Simulation summary

Q: What does DFT-PBEsol give for C15 Fe₂Y?
A: The site-resolved spin magnetic moment of Y is 0.26 μ_B and the site-resolved spin magnetic moment of Fe is 1.71 μ_B.
When it is measured, the ordered moment is 1.77 μB (cubic, for Fe, from net magnetization and neutron Y moment).